Calculated properties

Q: What does DD-r²SCANH+SOC give for CaZn4Se4Te [Imm2] (+3% shear strain between [100] and [010])?
A: The computed minimum direct energy gap is 2.254 eV.